Simulation summary

r2SCAN+rVV10 run on one Nb atom on free-standing monolayer 1T-HfS2 with two S vacancies, one in each face and as close as they can be, where it lands (remark: this method missed its lab check) finished: distance from the sheet's mid-plane = 1.82 Å
r2SCAN+rVV10 run on one Ar atom on free-standing graphene with a divacancy rebuilt as three pentagons and three heptagons, at the transition state for passing through (remark: bonds of the sheet break open; the path crosses beside the opening) finished: distance from the sheet's mid-plane = 0.82 Å, lateral distance from the defect's centre = 3.47 Å, Bader charge of Ar = 0.08 e, shortest distance from the guest Ar to the sheet's C = 1.63 Å, widening of the opening (mean in-plane move of the nearest atoms away from the guest) = 0.76 Å, largest displacement of an atom of the sheet = 1.92 Å
r2SCAN+rVV10 run on one O atom on freestanding h-BN monolayer with a 4-atom nanopore (one B and its 3 nearest neighbours missing), position: landing site finished: distance from the sheet's mid-plane = 0.01 Å, Bader charge of O = -1.61 e, magnetic moment in the PAW sphere of O = 0.00 μB, shortest distance from the guest O to the sheet's B = 1.37 Å, largest displacement of an atom of the sheet = 0.22 Å, net spin moment = 0.00 μB
rev-vdW-DF2 run on single Cs atom on freestanding 1H-phase NbS2 monolayer with two S vacancies on opposite faces at nearest sites, transition state for permeation through the layer finished: distance from the sheet's mid-plane = 0.06 Å, Bader charge of Cs = 0.65 e, Hirshfeld moment of Cs = 0.00 μB, net spin moment = 0.0 μB, shortest Cs-Nb distance = 2.91 Å, shortest Cs-S distance = 3.13 Å
r2SCAN+rVV10 run on one B atom on an unsupported monolayer of h-BN perforated by a six-atom, one-ring pore with 6 singly H-capped rim atoms, at the penetration transition state (remark: bonds of the sheet break open; changing places with one of the sheet's atoms may be far easier) finished: distance from the sheet's mid-plane = 1.08 Å, Bader charge of B = 0.79 e, magnetic moment in the PAW sphere of B = 0.18 μB, shortest distance from the guest B to the sheet's H = 1.26 Å, shortest distance from the guest B to the sheet's N = 1.53 Å, shortest distance from the guest B to the sheet's B = 1.68 Å
r2SCAN+rVV10 run on one Na atom on free-standing pristine graphene, at 4% biaxial tension, transition state for permeation through the layer finished: distance from the sheet's mid-plane = 0.19 Å, Bader charge of Na = 0.81 e, Hirshfeld moment of Na = 0.06 μB, net spin moment = 1 μB, shortest Na-C distance = 2.08 Å, deformation energy of the sheet = 12.31 eV
r2SCAN+rVV10 run on single Re atom on freestanding 1H-phase MoSe2 monolayer with two Se vacancies on opposite faces at nearest sites, where the atom settles on the sheet (remark: this method missed its lab check) finished: distance from the sheet's mid-plane = 1.35 Å
r2SCAN+rVV10 run on lone Si atom on a substrate-free monolayer of hexagonal BN with one vacant B site, at the penetration transition state finished: distance from the sheet's mid-plane = 0.24 Å, Bader charge of Si = 2.65 e, magnetic moment in the PAW sphere of Si = 0.03 μB, shortest distance from the guest Si to the sheet's N = 1.63 Å, largest displacement of an atom of the sheet = 0.91 Å, deformation energy of the sheet = 0.61 eV